Task: estimate the DFT-PBEsol result for a neutral Ti vacancy (14-fold site) in Ti3InO [Cmcm] (30-atom cell, from the pure elements).
Answer: formation energy 1.90 eV